DFT results

| Crystal | Case | Theory | Remark | r‡(H–C) for the reacting atoms [Å] | r‡(Ru–O) for the reacting atoms [Å] | r‡(O–H) for the reacting atoms [Å] | r<sub>TS</sub>(Ru–C), shortest of 5 reacting contacts [Å] | d(Ru–C)_TS, longest of 5 reacting pairs [Å] |
|---|---|---|---|---|---|---|---|---|
| amorphous SiO<sub>2</sub> surface with an OH density of 4.1 nm⁻² | reaction [C4H10O2Si]H* + Ru(EtCp)2 → [C4H10O2Si]Ru(EtCp)* + EtCpH (Ru(EtCp)2 = bis(ethylcyclopentadienyl)ruthenium) at a full inhibitor layer of butyltrihydroxysilane (bound by Si(nBu)(OH)3 + H* → SiC4H11O2* + H2O; 2.8 per nm²), 1.45 nm² periodic slab model | r2SCAN+rVV10 | one patch of a glass that a learned potential made; the slab has a lower form | 1.36 | 2.22 | 1.23 | 2.27 | 3.03 |